Computed values

crystal	case	method	remark	result
reaction Ru(EtCp)(dmpd)* → Ru(cyclo[C(CHCH3)CHCHCHCH])(dmpd)* + H* on Ru(0001) precovered with 3.8 NH per nm²	1.59 nm² cell, dmpd: 2,4-dimethylpentadienyl	optB88-vdW//rev-vdW-DF2	the same calculation in rev-vdW-DF2 missed its lab check on clean surfaces' barriers	activation barrier from the adsorbed reactant 0.72 eV; energy of the transition state less that on the clean surface, both relative to the gas 0.83 eV
*MoHOCl3 → *MoOCl3 + *H over Mo(110)	-	r²SCAN+rVV10//rev-vdW-DF2	the same calculation in rev-vdW-DF2 missed its lab check; only an estimate, as no saddle converged	activation barrier from the adsorbed reactant 0.48 eV